First-principles data

HfNb₃C₄ (Pm3̄m), beryllium at an interstitial site by r2SCAN meta-GGA => binding energy for single-Be insertion -2.83 eV, excess volume of the cell with one added Be atom over the pristine cell 8.9 Å3, net spin moment change of the simulation cell after inserting one beryllium atom 0.00 μ_B
cubic Ti₂C, beryllium at an interstitial site by r2SCAN meta-GGA => binding energy for single-Be insertion -1.38 eV, excess volume of the cell with one added Be atom over the pristine cell 9.6 Å3, net spin moment change of the simulation cell after inserting one beryllium atom 0.00 μ_B
Mo₃Pd₁₃ (Amm2), beryllium at an interstitial site by r2SCAN meta-GGA => binding energy for single-Be insertion 0.02 eV, excess volume of the cell with one added Be atom over the pristine cell 11.1 Å3, net spin moment change of the simulation cell after inserting one beryllium atom 0.00 μ_B
Hf₅CN₄ (R3̄m), beryllium at an interstitial site by r2SCAN meta-GGA => binding energy for single-Be insertion -4.47 eV, excess volume of the cell with one added Be atom over the pristine cell 7.7 Å3, net spin moment change of the simulation cell after inserting one beryllium atom 0.00 μ_B